Simulation summary

According to r²SCAN, Na2Zn17 in R-3m has a volume of 15.7 A^3/atom. At the G₀W₀@r²SCAN level, V5ReH3 in Cm (start: r²SCAN) shows a hot-electron lifetime at 2 eV (G0W0) of 8.4 fs, a G0W0 electron inelastic scattering length at 2 eV of 1.7 nm, an inelastic lifetime τ of 2 eV holes in the G0W0 approximation of 6.3 fs, an inelastic mean free path (IMFP) of 2 eV holes from G₀W₀ of 1.0 nm and a G0W0 electron inelastic scattering length at 5 eV of 0.7 nm. According to G0W0 with spin-orbit coupling, In2GeSe in I-42d has a calculated band gap of 0.22 eV. According to r²SCAN, Si26C27P in F-43m has a volume of 10.3 A^3/atom. At the r²SCAN level, InGeSbTe4 in Pnma shows a net spin moment of 0.00 Bohr magnetons per atom. According to r²SCAN, Mo3C2 in Fddd has a Fermi-surface variation of the superconducting energy gap Δ calculated with r2SCAN of 27 %, a r2SCAN superconducting coherence length in the clean limit of 13 nm, a clean-limit London penetration depth (r2SCAN) of 74 nm, a λep⟨(ħω)²⟩ with the r²SCAN functional of 935 meV² and an ω_log (r2SCAN) of 19.0 meV. At the HSE06 level, LiCaTiTaO6 in P21 shows a calculated band gap of 4.85 eV. At the phonons at Γ and the response to a field (r²SCAN+rVV10) level, NaAlBiSb3 in Pnma (temperature: 600, bands: hse06, carriers: holes, doping: 19) shows a low-frequency dielectric constant used as input to AMSET of 19.2 and an effective polar optical phonon energy ħω_po of 14 meV.